First-principles data

We ran r2SCAN on Ir1 Mn1 Nb1 Ru1 (space group F-43m) and found that its theoretical bandgap energy is 0.00 eV. We ran r2SCAN on Ca2 Rh2 Sn1 (space group C2/c) and found that its single-crystal elastic constant C46 is 4.3 GPa. We ran r²SCAN+U on cubic Cr3B7O13Br boracite and found that its single-crystal elastic constant C11 is 346 GPa, its single-crystal elastic constant C12 is 80.6 GPa and its single-crystal elastic constant C44 is 92.9 GPa. When B10 Ce2 Ni1 (space group Pbam) is calculated with r2SCAN, the N(EF) is 0.46 per eV per atom. We ran r2SCAN on Ge3 Ir2 Mg2 (space group C2/m) and found that its mean interband ε″ (800–2500 nm) is 24. We ran r2SCAN on B4 Ir1 Mg1 (space group Pbam) and found that its EFG Vzz (Mg) is 0.40 ×10²¹ V/m², its (Vxx − Vyy)/Vzz at the Mg site is 0.89, its Mg quadrupolar coupling constant CQ (absolute value) is 1.94 MHz and its maximum magnesium nuclear quadrupole resonance (NQR) frequency is 0.523 MHz. When Cu1 Pd4 Sb3 Sr2 (space group P-4m2) is calculated with r2SCAN, the ρλ along the worst axis is 26.0 ×10⁻¹⁶ Ω m². We ran r2SCAN on Ac2 Li1 O6 Pd1 (space group P21/c) and found that its size of the spin moment per palladium atom with spin-orbit interaction included is 0.27 Bohr magnetons and its net spin moment μS from a spin-orbit calculation is 0.95 μB per formula unit. When Al5 Cu1 W2 (space group P4/mmm) is calculated with r2SCAN, the mean interband ε″ (800–2500 nm) is 8.7. We ran r2SCAN on Fr1 O4 Re1 (space group I41/a) and found that its conduction-band density-of-states effective mass is 2.8 m_e, its conduction band effective density of states Nc at 300 K is 1.2e+20 cm⁻³, its E_CB2 − E_CB1 is 0.01 eV, its hole eff. mass is 16 m_e, its mdh* is 30 m_e and its effective density of states in the valence band at 300 K is 4.1e+21 cm⁻³. When Ca1 Ga5 Ir2 (space group Immm) is calculated with r2SCAN, the Ca-3d N(EF) per eV per Ca atom is 0.19, the Ir-5d N(EF) per eV per Ir atom is 0.45, the Ga-4s N(EF) per eV per Ga atom is 0.037 and the Ga-4p N(EF) per eV per Ga atom is 0.27. When Pd3PtAg3 (space group R-3) is calculated with r2SCAN, the total DOS at the Fermi energy calculated with SOC is 0.71 per eV per atom. When Sr2CaInN (space group P4/mmm) is calculated with r²SCAN+rVV10, the mean interband ε″ (800–2500 nm) is 12. We ran HSE06 on At1 O6 Pt1 Rb1 (space group P312) and found that its theoretical bandgap energy is 2.11 eV. When RbLuFeO3 (space group Cmcm) is calculated with r²SCAN+U shifted to the HSE06 gap, the n∞ is 1.89, the high-frequency dielectric constant ε∞ is 3.58, the n at 589 nm is 1.96, the long-wavelength Δn is 0.165, the Δn(589 nm) is 0.206 and the absorption threshold for vertical transitions at α = 1 μm⁻¹ is 2.73 eV. When La1 Mn1 N4 Zr2 (space group Cmcm) is calculated with r2SCAN, the average partial charge on lanthanum by Bader partitioning is 1.78 e, the average partial charge on manganese by Bader partitioning is 1.08 e, the average partial charge on zirconium by Bader partitioning is 2.14 e and the average partial charge on nitrogen by Bader partitioning is -1.79 e. When C1 Sn1 Zr6 (space group R-3) is calculated with r2SCAN, the single-crystal elastic constant C15 is -9.4 GPa. We ran r²SCAN shifted to the HSE06 gap on K1 O2 Yb1 (space group P63/mmc) and found that its refractive index perpendicular to the c axis at 589 nm is 1.77 and its real part of the refractive index for E ∥ c at 589 nm is 1.69. When Cu2Te2Se5 (space group C2/m) is calculated with r²SCAN+rVV10, the L* is 76, the CIELAB a* is 1, the b* is 2 and the CIELAB chroma is 2. We ran r2SCAN on Au4 Ba1 In1 (space group C2/m) and found that its single-crystal elastic constant C46 is -5.1 GPa. When Ga4 Pd7 Y3 (space group C2/m) is calculated with r2SCAN, the Drude plasma energy ħΩ_p is 3.22 eV, the Fermi velocity vF (rms) is 4.17 ×10⁵ m/s, the bulk resistivity × electron mean free path is 22.5 ×10⁻¹⁶ Ω m², the ħω_p,min is 2.69 eV, the maximum Drude plasma frequency is 3.93 eV and the electrical resistivity times electron mean free path (ρ·λ) for transport along the best axis is 16.0 ×10⁻¹⁶ Ω m². We ran HSE06 on 2H-BaCoO3 (space group P63/mmc) and found that its theoretical bandgap energy is 2.70 eV. We ran r2SCAN on La2Ag6Al9 (space group P6/mmm) and found that its formation energy from the elements is -0.20 eV atom⁻¹. We ran r²SCAN+rVV10 on Al1 Ca4 N1 (space group Cmcm) and found that its EFG Vzz (Al) is -1.07 ×10²¹ V/m², its (Vxx − Vyy)/Vzz at the Al site is 0.58, its Al quadrupolar coupling constant CQ (absolute value) is 3.78 MHz, its maximum aluminum nuclear quadrupole resonance (NQR) frequency is 1.07 MHz, its EFG Vzz (N) is 1.49 ×10²¹ V/m² and its (Vxx − Vyy)/Vzz at the N site is 0.56. When Ge5 Ta2 Ti4 (space group Ibam) is calculated with r2SCAN, the total DOS at the Fermi energy calculated with SOC is 0.53 per eV per atom. We ran r²SCAN+U on Ba2CuMgCr2F14 (space group C2/c) and found that its E_above_hull is 23 meV per atom and its density is 4.70 g/cm^3. When Hf1 Na3 Se6 V2 (space group C2/m) is calculated with r²SCAN shifted to the HSE06 gap, the index of refraction at 589 nm along a principal axis tilted 29° from a is 2.42, the refractive index n for 589 nm light polarised almost normal to the a–b plane is 2.52 and the RI at 589 nm (vibration direction 30° from b) is 2.92. We ran r2SCAN on Ti6BSb2 (space group P-62m) and found that its bulk modulus K is 132 GPa. We ran r2SCAN on Ge2 Nb1 Sb2 Zr1 (space group P4mm) and found that its minimum Ge–Ge interatomic distance is 2.67 Å, its minimum Nb–Ge interatomic distance is 2.77 Å, its minimum Zr–Ge interatomic distance is 2.87 Å, its minimum Nb–Sb interatomic distance is 2.91 Å and its minimum Zr–Sb interatomic distance is 2.94 Å. When Al4 Au3 La2 Ti1 (space group P-4m2) is calculated with r2SCAN, the ρλ along the worst axis is 54.8 ×10⁻¹⁶ Ω m². We ran r²SCAN shifted to the HSE06 gap on Cu1 O3 P1 (space group C2/m) and found that its index of refraction at 589 nm along a principal axis tilted 27° from a is 1.64, its refractive index n for 589 nm light polarised at 33° to the c axis is 1.70 and its refractive index at 589 nm for light polarized along b is 1.85. We ran r2SCAN on Ca3 Hf2 N6 Np1 (space group C2/m) and found that its size of the spin moment per neptunium atom with spin-orbit interaction included is 2.34 Bohr magnetons.